| formula | symmetry | case | functional | remark | result |
|---|---|---|---|---|---|
| rhombohedral ZnSiN$_2$ | R3m | +0.8% biaxial strain in the (0001) plane | PET-MAD-S 1.6+D3(BJ) (machine-learned potential) | without LO-TO splitting | top zone-centre optical mode 1020 1/cm |
| rhombohedral ordered Si$_{0.5}$Ge$_{0.3}$Sn$_{0.2}$ | R3m | - | AM05 | doubtful: it includes the strain energy of another functional's geometry | formation energy 0.1 eV/atom |
| orthorhombic TaIrO$_4$ | Cmmm | - | revPBE | - | lowest ω$_{opt}$(Γ) (< 0 if imaginary) 37.32 1/cm |
| trigonal AuGaSe$_2$ | P3m1 | - | SevenNet-l3i5 (machine-learned potential) | - | formation energy -0.3 eV/atom |
| GeSb2S4 | - | sheet | SevenNet-l3i5 (machine-learned potential) | - | mean 2D Young's modulus 52.19 N/m |
| orthorhombic As | Cmce | - | LDA | - | electronic DOS in a window of about ±0.2 eV centered on the Fermi energy 0.106 states/eV per atom |
| rhombohedral ordered Zr$_{0.2}$Ti$_{0.8}$N | R$\bar{3}$m | - | MACE-MPA-0 (machine-learned potential) | - | incompressibility 253 GPa |
| Co2SiO4 | Fd-3m | -1% uniaxial strain along [001] | PBE | - | calculated energy band gap 0.0 eV |
| BaSrTiPbO6 | Pmm2 | +2.4% biaxial strain in the (001) plane | r2SCAN | - | calculated direct band gap 1.865 eV |
| rock-salt YbSe | Fm-3m | +3% biaxial strain in the (001) plane, other dimensions held | PBEsol | without LO-TO splitting | top zone-centre optical mode 142 1/cm |
| rhombohedral InSb$_3$Te$_6$ | R3m | - | PET-MAD-S 1.6 (machine-learned potential) | doubtful: it includes the strain energy of another functional's geometry | formation energy -0.2 eV/atom |
| trigonal Sn$_2$Ge$_5$C | P3m1 | - | PBEsol | - | mass density 5.587 g/cm3; mean NN distance 2.382 Å; unit-cell parameter a 3.976 Å; cell length c 13.30 Å; mean bond length between the C site and its 4 nearest neighbours 2.308 Å |
| CuInGeS4 | I-4 | +2.4% biaxial strain in the (001) plane, other dimensions held | LDA | - | conduction-band effective mass 0.18 mₑ |
| monoclinic FePt$_3$Ni$_2$ | P2/m | - | PET-OMat-S (machine-learned potential) | - | incompressibility 163 GPa |
| tetragonal Sc$_2$AlN$_3$ | I$\bar{4}$m2 | - | vdW-DF-cx | - | lowest ω$_{opt}$(Γ) (< 0 if imaginary) 172.4 1/cm |
| trigonal ordered W$_{0.125}$Mo$_{0.875}$N | P3m1 | - | LAK | - | electronic DOS in a window of about ±0.4 eV centered on the Fermi energy 0.372 states/eV per atom |